{"compound": "ScFe4P2", "space_group": "P42/mnm, No. 136", "system": "Ru-on-Fe substitution (Ru_Fe), 1 in 16", "method": "r2SCAN meta-GGA", "unit cell dimension a [Å]": 7.164, "lattice constant c [Å]": 3.557, "average nearest-neighbor distance at the 9-coordinate dopant site [Å]": 2.547, "relative change in volume per atom [%]": -0.237}
{"compound": "Y2Sc3InN6", "space_group": "Pmm2, No. 25", "method": "r2SCAN meta-GGA", "unit cell dimension a [Å]": 3.308, "cell length b [Å]": 4.679, "lattice constant c [Å]": 9.911}
{"compound": "Fr2PdSe2", "space_group": "Immm", "system": "P substituting for Se, 1 in 14", "method": "HSE06 hybrid DFT", "unit cell dimension a [Å]": 3.897, "cell length b [Å]": 7.972, "lattice constant c [Å]": 10.97, "average nearest-neighbor distance at the 2-coordinate dopant site [Å]": 2.326, "relative change in volume per atom [%]": -0.101}
{"compound": "Cu5Sb", "space_group": "C2/m, No. 12", "system": "Bi-on-Sb substitution (Bi_Sb), 1 in 6", "method": "r2SCAN meta-GGA", "unit cell dimension a [Å]": 8.167, "cell length b [Å]": 3.767, "lattice constant c [Å]": 5.523, "average nearest-neighbor distance at the 12-coordinate dopant site [Å]": 2.790, "relative change in volume per atom [%]": 1.294}
{"compound": "B2S2O9", "system": "two-dimensional (2D) nanosheet", "method": "DFT (PBEsol)", "unit cell dimension a [Å]": 4.206, "cell length b [Å]": 7.788, "vertical distance between the top and bottom atoms [Å]": 7.196}
{"compound": "V3WMn4", "space_group": "Pmmm, No. 47", "system": "Ni-on-Mn substitution (Ni_Mn) (next to 6 Mn, 6 V and 2 W), 1 in 16", "method": "r2SCAN meta-GGA", "unit cell dimension a [Å]": 2.888, "cell length b [Å]": 4.096, "lattice constant c [Å]": 8.172, "average nearest-neighbor distance at the 14-coordinate dopant site [Å]": 2.682, "relative change in volume per atom [%]": 0.136}
{"compound": "tetragonal InTe", "space_group": "I4/mcm", "system": "Zn substituting for In (4-fold site), 1 in 16", "method": "r2SCAN meta-GGA", "unit cell dimension a [Å]": 8.468, "lattice constant c [Å]": 7.190, "average nearest-neighbor distance at the 4-coordinate dopant site [Å]": 2.718, "relative change in volume per atom [%]": -2.993}
{"compound": "ZrSe3", "space_group": "P21/m, No. 11", "system": "Te-on-Zr substitution (Te_Zr), 1 in 8", "method": "r2SCAN+rVV10", "unit cell dimension a [Å]": 5.449, "cell length b [Å]": 3.816, "lattice constant c [Å]": 9.537, "average nearest-neighbor distance at the 8-coordinate dopant site [Å]": 2.949, "relative change in volume per atom [%]": 2.126}
{"compound": "stannite Cu2ZnGeSe4", "system": "Re-on-Cu substitution (Re_Cu), 1 in 8", "method": "r2SCAN meta-GGA", "unit cell dimension a [Å]": 5.634, "lattice constant c [Å]": 11.24, "average nearest-neighbor distance at the 4-coordinate dopant site [Å]": 2.379, "relative change in volume per atom [%]": 2.385}
{"compound": "Ca2Co3O8", "space_group": "C2/m", "method": "r2SCAN meta-GGA", "unit cell dimension a [Å]": 10.92, "cell length b [Å]": 5.722, "lattice constant c [Å]": 4.894, "density [g cm⁻³]": 4.429, "average nearest-neighbor distance ⟨dNN⟩ [Å]": 1.912, "conventional unit cell angle β [degrees]": 109.3}
{"compound": "Bi6S11I", "space_group": "Cm", "system": "far pair", "method": "r2SCAN+D3(BJ)", "unit cell dimension a [Å]": 16.08, "cell length b [Å]": 12.15, "lattice constant c [Å]": 11.69, "shortest I–I distance [Å]": 4.306}
{"compound": "Cd2Zn4S3Se3", "space_group": "Pmm2, No. 25", "system": "Bi-on-Se substitution (Bi_Se) (site 2 of 3), 1 in 6", "method": "r2SCAN meta-GGA", "unit cell dimension a [Å]": 3.994, "cell length b [Å]": 4.012, "lattice constant c [Å]": 17.67, "average nearest-neighbor distance at the 4-coordinate dopant site [Å]": 2.647, "relative change in volume per atom [%]": 2.642}